Formula & Symmetry & Method & Result \\
\hline
PtAlNbO$_{6}$ & P4$_{2}$nm, #102 & DFT (r2SCAN) & calculated density 7.22 g/cm^3; E$_{compound}$ − E$_{competing}$ phases 37 meV/atom; cohesive energy of the solid 5.87 eV/atom \\
SrSnP2 & P212121 & r2SCAN+rVV10 & net magnetization 0.00 μB/atom \\
In$_{2}$C & I4/mmm, #139 & DFT (r2SCAN) & formation energy per atom 0.25 eV/atom \\
chalcopyrite ZnGeSb$_{2}$(110) slab & I$\bar{4}$2d, #122 & DFT (r2SCAN) & surface energy 0.58 J m-2 \\
In$_{2}$Ta$_{2}$O$_{5}$ & Immm, #71 & DFT (r2SCAN) & net magnetization 0.00 μB/atom \\
Ba$_{4}$Bi$_{2}$O$_{9}$ & P2$_{1}$/c, #14 & DFT (r2SCAN) & net magnetization 0.00 μB/atom \\
ordered Cs$_{2}$Te$_{0.25}$Se$_{0.75}$ & Pm, #6 & DFT (r2SCAN) & calculated density 4.21 g/cm^3; E$_{compound}$ − E$_{competing}$ phases 7 meV/atom; cohesive energy of the solid 2.54 eV/atom \\
TcAs$_{4}$ & C2/c, #15 & hybrid DFT (HSE06) & computed E$_{g}$ 0.93 eV \\